DFT results

According to DFT-r2SCAN, Al$_{4}$Cu$_{2}$Pt (Cmmm, no. 65) has a mean atomic volume of 14.5 Å³ per atom.